Crystal	Space group	Functional	Hole mass 4° off [110] [m_0]	Hole band mass in a direction inclined at 26° to [100] [m_0]	mh at 2° to the (001) plane normal [m_0]
C₁₀H₁₂O₂	P1̄, no. 2	r²SCAN+rVV10	2.8	4.8	6.2